Calculated properties

[r2SCAN meta-GGA] CaZnTi2O6 (space group R3): density = 4.54 g/cm3, cohesion energy = 6.00 eV atom⁻¹
[r2SCAN meta-GGA] Ti3CdN (space group Pm-3m): density = 6.19 g/cm3, cohesion energy = 4.88 eV atom⁻¹, D(EF) = 0.61 per eV per atom
[DFT (PBE)] Sr3Al2Si4 (space group P-3m1): density = 3.25 g/cm3, ΔE vs. competing phases = 15 meV/atom, cohesion energy = 3.70 eV atom⁻¹, D(EF) = 0.41 per eV per atom
[r2SCAN meta-GGA] ZrNb7 (space group R-3m): density = 8.29 g/cm3, ΔE vs. competing phases = 42 meV/atom, cohesion energy = 6.30 eV atom⁻¹, D(EF) = 1.41 per eV per atom
[r2SCAN meta-GGA] K2ZnSnSe4 (space group I-4): density = 3.91 g/cm3, cohesion energy = 3.06 eV atom⁻¹
[r2SCAN meta-GGA] CsHf(OH)5 (space group P-1): density = 4.46 g/cm3, ΔE vs. competing phases = 39 meV/atom, cohesion energy = 4.58 eV atom⁻¹
[r2SCAN meta-GGA] Be2TiO4 (space group I-42d): density = 3.57 g/cm3, ΔE vs. competing phases = 140 meV/atom, cohesion energy = 6.37 eV atom⁻¹
[DFT (PBE)] Zr3Sn (space group Fm-3m): density = 7.32 g/cm3, ΔE vs. competing phases = 165 meV/atom, cohesion energy = 5.65 eV atom⁻¹, D(EF) = 1.39 per eV per atom